First-principles data

formula; method; result; observed
Na₂S(110)/Na₂Se(110), coincidence cell 3; r2SCAN+rVV10 with HSE06 band edges; "valence-band offset (Na₂S minus Na₂Se) -0.527 eV; conduction-band offset (Na₂S minus Na₂Se) 0.112 eV"; -
Fm-3m NaF(100) on Pm-3m RbCaF3(100); r2SCAN+rVV10 with HSE06 band edges; "valence-band offset (NaF minus RbCaF₃) 0.341 eV; conduction-band offset (NaF minus RbCaF₃) 0.460 eV"; -
cubic GaN(110)/SiC(110) (F4̄3m); r2SCAN+rVV10 with HSE06 band edges; "valence-band offset (GaN minus SiC) -0.872 eV; conduction-band offset (GaN minus SiC) -0.0918 eV"; the interface of SiC with GaN: valence band offset 1.02 eV (in size, on 6H-SiC, type-II), conduction band offset 0.62 eV (in size, on 6H-SiC, type-II)
cubic ZnS(110)/CuGaS₂(110); r2SCAN+rVV10 with HSE06 band edges; "valence-band offset (ZnS minus CuGaS₂) -0.915 eV; conduction-band offset (ZnS minus CuGaS₂) 0.306 eV"; -
MgI₂(0001)/K₂Pt(110), coincidence cell 2; r2SCAN+rVV10 with HSE06 band edges; "valence-band offset (MgI₂ minus K₂Pt) -2.73 eV; conduction-band offset (MgI₂ minus K₂Pt) -0.416 eV"; -
P3121 BeF2(10-10) on P2/c ScTaO4(010); r2SCAN+rVV10 with HSE06 band edges; "valence-band offset (BeF₂ minus ScTaO₄) -2.36 eV; conduction-band offset (BeF₂ minus ScTaO₄) 2.92 eV"; -
AlSb(110)/SrCuAs(101̄0); r2SCAN+rVV10 with HSE06 band edges; "valence-band offset (AlSb minus SrCuAs) -1.07 eV; conduction-band offset (AlSb minus SrCuAs) -0.0377 eV"; -
SrTiO₃(100)/Sr₃Ti₂O₇(001); r2SCAN+rVV10 with HSE06 band edges; "valence-band offset (SrTiO₃ minus Sr₃Ti₂O₇) 0.215 eV; conduction-band offset (SrTiO₃ minus Sr₃Ti₂O₇) 0.0980 eV"; -
MgMoO₄(110)/rhombohedral InSe(0001); r2SCAN+rVV10 with HSE06 band edges; "valence-band offset (MgMoO₄ minus InSe) -2.19 eV; conduction-band offset (MgMoO₄ minus InSe) 1.80 eV"; -
I-43d Bi4Si3O12(110) on F-43m BeS(110); r2SCAN+rVV10 with HSE06 band edges; "valence-band offset (Bi₄Si₃O₁₂ minus BeS) -0.910 eV; conduction-band offset (Bi₄Si₃O₁₂ minus BeS) -0.154 eV"; -
NaF(100)/InGaZnO₄(112̄0); r2SCAN+rVV10 with HSE06 band edges; "valence-band offset (NaF minus InGaZnO₄) -3.04 eV; conduction-band offset (NaF minus InGaZnO₄) 2.81 eV"; -
NaI(100)/tetragonal GeO₂(100); r2SCAN+rVV10 with HSE06 band edges; "valence-band offset (NaI minus GeO₂) 3.29 eV; conduction-band offset (NaI minus GeO₂) 4.01 eV"; -
AlF₃(011̄2)/MgF₂(100); r2SCAN+rVV10 with HSE06 band edges; "valence-band offset (AlF₃ minus MgF₂) -0.000267 eV; conduction-band offset (AlF₃ minus MgF₂) 1.11 eV"; -
P63mc AlN(11-20) on F-43m CuCl(110); r2SCAN+rVV10 with HSE06 band edges; "valence-band offset (AlN minus CuCl) -2.16 eV; conduction-band offset (AlN minus CuCl) 1.12 eV"; -
Fm-3m SrS(100) on F-43m InAs(100); r2SCAN+rVV10 with HSE06 band edges; "valence-band offset (SrS minus InAs) -1.84 eV; conduction-band offset (SrS minus InAs) 1.29 eV"; -
SrCl₂(111)/CaF₂(111); r2SCAN+rVV10 with HSE06 band edges; "valence-band offset (SrCl₂ minus CaF₂) 2.89 eV; conduction-band offset (SrCl₂ minus CaF₂) 0.0490 eV"; -
hexagonal MoS₂(0001)/ZnGeO₃(0001); r2SCAN+rVV10 with HSE06 band edges; "valence-band offset (MoS₂ minus ZnGeO₃) 1.37 eV; conduction-band offset (MoS₂ minus ZnGeO₃) -1.65 eV"; -
Li₃Sb(110)/K₂S(110), coincidence cell 3; r2SCAN+rVV10 with HSE06 band edges; "valence-band offset (Li₃Sb minus K₂S) 2.82 eV; conduction-band offset (Li₃Sb minus K₂S) 0.494 eV"; -
Pnma SrHfO3(010) on Pm-3m CsPbCl3(100); r2SCAN+rVV10 with HSE06 band edges; "valence-band offset (SrHfO₃ minus CsPbCl₃) -2.57 eV; conduction-band offset (SrHfO₃ minus CsPbCl₃) 1.62 eV"; -
F-43m GaSb(100) on Pnnm RuP2(101); r2SCAN+rVV10 with HSE06 band edges; "valence-band offset (GaSb minus RuP₂) 0.812 eV; conduction-band offset (GaSb minus RuP₂) 0.381 eV"; -
hexagonal Si₃N₄(101̄0)/BAs(110); r2SCAN+rVV10 with HSE06 band edges; "valence-band offset (Si₃N₄ minus BAs) -1.16 eV; conduction-band offset (Si₃N₄ minus BAs) 2.88 eV"; -
ZnSe(100)/Pb₂ZrTiO₆(110) [perovskite (100)]; r2SCAN+rVV10 with HSE06 band edges; valence-band offset (ZnSe minus Pb₂ZrTiO₆) 0.676 eV; -
Mg₂Si(110)/BeSe(110); r2SCAN+rVV10 with HSE06 band edges; "valence-band offset (Mg₂Si minus BeSe) 1.46 eV; conduction-band offset (Mg₂Si minus BeSe) -1.34 eV"; -
Fm-3m NaF(100) on Pmc21 InGaN2(010) [wurtzite (10-10)]; r2SCAN+rVV10 with HSE06 band edges; "valence-band offset (NaF minus InGaN₂) -4.49 eV; conduction-band offset (NaF minus InGaN₂) 2.75 eV"; -
F-43m InAs(100) on Pna21 BiInO3(110), fit 2; r2SCAN+rVV10 with HSE06 band edges; "valence-band offset (InAs minus BiInO₃) 2.04 eV; conduction-band offset (InAs minus BiInO₃) -1.51 eV"; -
LiF(100)/Ba₂ZrO₄(001); r2SCAN+rVV10 with HSE06 band edges; "valence-band offset (LiF minus Ba₂ZrO₄) -3.94 eV; conduction-band offset (LiF minus Ba₂ZrO₄) 3.30 eV"; -
LiCl(100)/Ag₂ZnSnS₄(001); r2SCAN+rVV10 with HSE06 band edges; "valence-band offset (LiCl minus Ag₂ZnSnS₄) -2.75 eV; conduction-band offset (LiCl minus Ag₂ZnSnS₄) 3.82 eV"; -
BaS(100)/LiF(100); r2SCAN+rVV10 with HSE06 band edges; "valence-band offset (BaS minus LiF) 4.70 eV; conduction-band offset (BaS minus LiF) -4.08 eV"; -
C2/m HgCdO2(11-1) on P-1 Ca2V2O7(001); r2SCAN+rVV10 with HSE06 band edges; "valence-band offset (HgCdO₂ minus Ca₂V₂O₇) 0.989 eV; conduction-band offset (HgCdO₂ minus Ca₂V₂O₇) -1.67 eV"; -
BaO(100)/CaS(100); r2SCAN+rVV10 with HSE06 band edges; "valence-band offset (BaO minus CaS) -1.04 eV; conduction-band offset (BaO minus CaS) -1.21 eV"; -
hexagonal GaN(101̄0)/LiO(0001); r2SCAN+rVV10 with HSE06 band edges; "valence-band offset (GaN minus LiO) 0.554 eV; conduction-band offset (GaN minus LiO) -0.608 eV"; -
Fm-3m BaSe(100) on F-43m ScNiSb(110); r2SCAN+rVV10 with HSE06 band edges; "valence-band offset (BaSe minus ScNiSb) -2.54 eV; conduction-band offset (BaSe minus ScNiSb) -0.235 eV"; -